Simulation summary

Task: estimate the DFT-r2SCAN result for cubic PdCuP in F-43m, cubic.
Answer: ε″ (interband, 0.5 eV) 38, ε″ (interband, 0.75 eV) 9.6, ε″ (interband, 1 eV) 4.8, ε″ (interband, 1.25 eV) 2.6, ε″ (interband, 1.5 eV) 1.4 and ε″ (interband, 2 eV) 0.91

Task: estimate the DFT-r2SCAN result for monoclinic K2InSi4O10(OH) in P21/m, monoclinic.
Answer: n(H 1s) per atom summed over filled states 0.3, centroid of the occupied H 1s PDOS (E_VBM = 0) -4.84 eV, n(Si 3p) per atom summed over filled states 0.9, centroid of the occupied Si 3p PDOS (E_VBM = 0) -4.58 eV, n(O 2p) per atom summed over filled states 5.2 and centroid of the occupied O 2p PDOS (E_VBM = 0) -2.57 eV